| crystal | symmetry | case | functional | result |
|---|---|---|---|---|
| tetragonal ordered InTe0.5S0.5 | P4/mmm, no. 123 | - | PBEsol | near-Fermi-level density of states (DOS, window half-width ≈ 0.2 eV) 0.368 states/eV per atom; average Fermi velocity 9.023 10⁵ m/s |
| BaPdSiGe2 | I4mm | +2.25% biaxial strain in the (001) plane, other dimensions held | r2SCAN | near-Fermi-level density of states (DOS, window half-width ≈ 0.2 eV) 0.391 states/eV per atom; E_strain 11.19 meV/atom; half-trace of the in-plane stress tensor (compression negative) 3.725 GPa |
| hexagonal MoNi5 | P-62m, no. 189 | at a pressure of 20 GPa | LAK | near-Fermi-level density of states (DOS, window half-width ≈ 0.2 eV) 1.013 states/eV per atom |
| A15 Mo3Pt | - | - | HSE06 | near-Fermi-level density of states (DOS, window half-width ≈ 0.2 eV) 0.573 states/eV per atom |
| tetragonal SrCu2Si2 | I4/mmm, no. 139 | at a pressure of 16 GPa | r2SCAN | near-Fermi-level density of states (DOS, window half-width ≈ 0.2 eV) 0.280 states/eV per atom |
| SrCu2O3 | Cmmm | - | LAK | near-Fermi-level density of states (DOS, window half-width ≈ 0.2 eV) 0.304 states/eV per atom |
| tetragonal Ti3Ru2Cu | P4/mmm, no. 123 | - | r2SCAN | near-Fermi-level density of states (DOS, window half-width ≈ 0.2 eV) 0.678 states/eV per atom |
| tetragonal ScCoC2 | P4/nmm, no. 129 | - | r2SCAN | near-Fermi-level density of states (DOS, window half-width ≈ 0.2 eV) 0.137 states/eV per atom |